Calculations on the reaction CHNH2* → CHNH* + H* on Si-terminated PtSi(011) (axes b < a < c) with r2SCAN+rVV10//rev-vdW-DF2 (remark: the same calculation in rev-vdW-DF2 missed its lab check) yield an intrinsic activation energy of the surface step, from the adsorbed reactant of 0.87 eV.

Calculations on structurally rearranged NH2- and NH-functionalized amorphous Si3N4 that has adsorbed 3.4 HCl molecules per square nanometer (1.16 nm² cell) with RPBE//r2SCAN+rVV10 (remark: a rebuilt layer, which a real surface needn't reach; one patch of a glass that a learned potential made) yield a shift of the vacuum level from the unmodified surface, relative to the potential deep in the slab of 0.70 eV.

With r2SCAN with semicore states, we obtain for an In atom (bonded to 5 O at 2.08 to 2.20 Å) in amorphous In2O3 (a-In2O3) (defect-free, quenched sample 1) (remark: such values missed their lab check, which had only other elements; a learned potential made the glass) a QCC C_Q for In-115 of 128 MHz.

Calculations on the removal of one surface atom as PtCl3(g) on Pt(110) slab, initially bare, with Cl surface coverage of 13.8 atoms per square nanometre (0.87 nm² cell) with r2SCAN+rVV10 (remark: not checked against measurements; a rebuilt layer, which a real surface needn't reach; an upper bound; its electronic state is in doubt) yield an energy required for removal at the least strongly held site found, any ligands being taken from the surface of 2.92 eV.

With ωB97X-D3(BJ), we obtain for gaseous Fe(CO)3(N2)⁺ (quartet, cation of: tricarbonyl(dinitrogen)iron) (remark: a ground state's spin is unsure) an E_ZPE of 0.814 eV.

Calculations on a short-circuited Pd(111)/Hf0.5Zr0.5O2(001)/Pd(111) capacitor with a polar Pca2_1 film (8 cation planes thick, ordered alloy, fcc Pd strained to fit the film, abrupt single-domain model, polarization counted from cubic fluorite) with LDA on r2SCAN+rVV10 geometries (remark: not checked against measurements; the electrode is strained by up to 5.4%) yield an out-of-plane E-field in the film (negative if depolarizing) of 1.7 MV/cm.

Calculations on BH2N(CH3)2* on W(110) with detailed balance with unit sticking on rev-vdW-DF2 (remark: this method missed its lab check on binding energies) yield a base-10 logarithm of the desorption rate constant in s⁻¹ at 200 °C of -10.7, a base-10 logarithm of the desorption rate constant in s⁻¹ at 300 °C of -5.7 and a base-10 logarithm of the desorption rate constant in s⁻¹ at 400 °C of -2.1.

Calculations on gaseous Hf(MeCp)2Me(OMe) (name: methoxo(methyl)bis(methylcyclopentadienyl)hafnium) with B2GP-PLYP-D3(BJ)//ωB97X-D3(BJ) (remark: not checked against measurements) yield a vertical ionization potential of 7.92 eV and an adiabatic ionisation potential (AIP) of 7.43 eV.

Calculations on Sb on Si's site in alpha-quartz SiO2 in P3221 with DD-RSH-CAM (remark: a charge may not be stable; this method missed its lab check on levels) yield an emission FWHM at 300 K for hole capture in charge state 0 of 1.02 eV.

Calculations on the metal with the most spin at an O vacancy holding two H (charge +1; with a neutral H atom or a hole on O) in amorphous InGaZnO4 (a-InGaZnO4) with HSE06 on r2SCAN geometries (remark: not checked against measurements; a learned potential made the glass; the isotropic part lacks core polarization; such forms are almost never the stable ones; some sites aren't minima in HSE06; most sites ionize in HSE06) yield an isotropic ⁶⁷Zn hyperfine coupling (mean over 5 sites where that is Zn) of -63.0 MHz, an isotropic ⁶⁷Zn hyperfine coupling (lowest of 5 sites where that is Zn) of -86.0 MHz, an isotropic ⁶⁷Zn hyperfine coupling (highest of 5 sites where that is Zn) of -48.0 MHz and a scatter (1σ) of the isotropic ⁶⁷Zn hyperfine coupling (over 5 sites where that is Zn) of 15 MHz.

With r2SCAN+rVV10 with HSE06 band edges, we obtain for a Li interstitial (Li_i) in alpha-SnO in P4/nmm (with the pure elements as reservoirs) (remark: an unsure finite-size correction; a lower state may be missing; not checked against measurements) a defect formation energy E^f for a mid-gap Fermi level of 0.01 eV and a ground-state defect charge for EF − EV = Eg/2 of 1 e.

With r2SCAN+rVV10, we obtain for Ti(OiPr)4 adsorbed on Ru(0001), with a full layer of H in fcc hollows (coverage 0.63 per nm², intact) (remark: not checked against measurements) an Ead (negative values indicate attraction to the surface) of -1.21 eV.